DFT results

## a-In–Ga–Zn–O with cation ratio In:Ga:Zn = 3:1:1, O atom (neighbours Zn at 1.94 Å (which has 4 O), Zn at 2.00 Å (4 O), In at 2.11 Å (4 O); 3.22 Å from the defect) at an O vacancy (charge +1; the missing O was bonded to 2 In and 2 Zn; nearest metals Zn at 1.7 Å, In at 2.1 Å, Zn at 2.3 Å, In at 2.4 Å and In at 3.8 Å)
LAK on r2SCAN geometries results
remark: not checked against measurements; a learned potential made the glass; it may ionize in a larger cell; this form is never the stable one in HSE06
¹⁷O isotropic hfcc: -74.0 MHz
¹⁷O hyperfine tensor eigenvalue closest to zero: -59.0 MHz
¹⁷O HFC tensor principal value of intermediate magnitude: -59.0 MHz
¹⁷O HFC tensor principal value of greatest magnitude: -104 MHz

## a-In–Ga–Zn–O with cation ratio In:Ga:Zn = 2:3:1, O atom (neighbours Ga at 1.81 Å (which has 3 O), Ga at 1.86 Å (4 O), In at 2.23 Å (6 O); 3.09 Å from the defect) at an O vacancy (charge +1; the missing O was bonded to 2 In and 2 Ga; nearest metals Ga at 1.9 Å, In at 2.0 Å, In at 2.6 Å, Ga at 2.7 Å and Zn at 3.0 Å)
LAK on r2SCAN geometries results
remark: not checked against measurements; a learned potential made the glass; this form is never the stable one in HSE06
¹⁷O isotropic hfcc: -58.0 MHz
¹⁷O hyperfine tensor eigenvalue closest to zero: -41.7 MHz
¹⁷O HFC tensor principal value of intermediate magnitude: -42.1 MHz
¹⁷O HFC tensor principal value of greatest magnitude: -90.2 MHz